CuZn2(AsO4)2 [P-1]; DFT (r2SCAN); EFG V_zz (Cu): -9.01 ×10²¹ V/m²; (V_xx − V_yy)/V_zz at the Cu site: 0.18; magnitude of the Cu quadrupole coupling constant: 47.9 MHz; highest pure quadrupole resonance frequency of copper: 24.1 MHz; EFG V_zz (Zn): -3.18 ×10²¹ V/m²; (V_xx − V_yy)/V_zz at the Zn site: 0.77